Simulation summary

formula, symmetry, experiment, method, remark, result
Li2ZnTeS, P3m1, -, DFT (r2SCAN), -, calculated minimum direct band gap 2.68 eV
ZnAsP, Pna2_1, -, DFT (r2SCAN), -, formation energy from the elements -0.25 eV per atom
Ca3B2N4, R-3m, "Ca3B2N4 (β, cubic, Im-3m): density = 2.511 g/cm³ (calculated from X-ray cell)", DFT (r2SCAN), -, density ρ 2.52 g cm⁻³; formation energy ΔE_cp relative to the most competing phases 9 meV/atom; atomization energy per atom 5.55 eV per atom
layered perovskite KSr2Nb3O10, -, -, DFT (r2SCAN), with a line 93% as strong at 186 cm⁻¹, wavenumber of the strongest IR band 196 1/cm